Calculations on [TaO(C5H7O2)2(OH)](aq) (distorted octahedral, singlet, ligand bound by 4 carbonyl O; ligand, in any protonation state: acetylacetonate) with ωB97M-V/SMD//B3LYP-D4 with no outer waters yield an IAO partial charge of Ta of 1.89 e, a mean intrinsic atomic orbital charge per acetylacetonate ligand of -0.34 e, an IAO charge q(O) of the oxo group of -0.80 e, an IAO partial charge of the OH ligand of -0.41 e and a q_IAO(most positive H) of 0.408 e. Calculations on Hf0.5Zr0.5O2 (polar orthorhombic, No. 29) doped with Sr and W on 3.12% and 3.12% of the cation sites respectively (zero stress, one Hf15Zr15SrWO64 special quasirandom structure (SQS)) with HSE06 hybrid DFT yield a tr(ε^S)/3 (static, relative) of 24.4, a long-axis (a) static dielectric constant, strain-clamped of 20.6, a κ along b (static, fixed strain) of 26.4 and an ε_33^S (static, polar axis c) of 26.1. With r2SCAN meta-GGA, we obtain for a defect pair of a substitutional F impurity at the O site and a substitutional Hf impurity at the Y site (F_O–Hf_Y) in cubic Y2O3 (Ia-3) (q = 0, 6-fold coordinated Y site, host Y–O bond lengths 2.25–2.33 Å) (remark: such values missed their lab check, which had only other elements) a ΔE_B(Y 3d) w.r.t. perfect bulk (initial-state approx., 1 atom, 2.1 Å from defect center) of 0.20 eV, a ΔE_B(Y 3d) w.r.t. perfect bulk (initial-state approx., 1 atom, 2.4 Å from defect center) of 0.19 eV, a ΔE_B(Y 3d) w.r.t. perfect bulk (initial-state approx., 1 atom, 2.9 Å from defect center) of 0.09 eV, a ΔE_B(Y 3d) w.r.t. perfect bulk (initial-state approx., 1 atom, 3.7 Å from defect center) of 0.14 eV and a ΔE_B(Y 3d) w.r.t. perfect bulk (initial-state approx., 1 atom, 4.5 Å from defect center) of 0.11 eV. With HSE06 on r2SCAN geometries, we obtain for a Zn atom (bonded to 4 O; 3.60 Å from the defect) at interstitial H (charge -1; as H on metal; nearest metals Ga at 1.5 Å, Zn at 2.2 Å, Ga at 2.7 Å, Ga at 3.0 Å and Ga at 3.3 Å) in amorphous Ga-Zn oxide (Ga:Zn = 5:1) (remark: such values missed their lab check; a learned potential made the glass; usually not the lowest form at this charge; includes a lasting rearrangement of the glass) an electric quadrupole interaction constant C_Q(⁶⁷Zn) of -11.5 MHz.